DFT results

Crystal  System  Method  Remark  BE(Mo 3d5/2) relative to the Fermi edge with single-line experimental calibration [eV]  Mo 3d5/2 BE shift from the substrate signal [eV]
adsorbate-free Mo(110)  surface Mo atom (bonded to 10 Mo, and to N and Mo of the adsorbate; 0.1 Å above the adsorbate-free surface's top heavy atom; one of 2 alike) beside intact adsorbed Mo(NMe2)4, surface coverage 0.89 nm⁻²  RPBE ΔSCF on r²SCAN+rVV10 geometries  its lab check passed, but had no case like this; partly dissociated, with a bond stretched by over 18%  227.83  -0.07